First-principles data

Si4CGe3 (space group Cm), neutral Cu interstitial, 32-atom cell
functional: r2SCAN meta-GGA
remark: doubtful
mean density of states in a window of roughly ±0.4 eV centred on E<sub>F</sub>: 0.114 states/eV per atom

CaSb<sub>2</sub> (calcium diantimonide) (space group Cmcm, #63)
functional: r2SCAN+D4
mean density of states in a window of roughly ±0.4 eV centred on E<sub>F</sub>: 0.292 states/eV per atom